We ran GAM on the IrZrP (100) surface (Pnma) (9.7 Å thick layer) and found that its calculated band gap is 0.00 eV.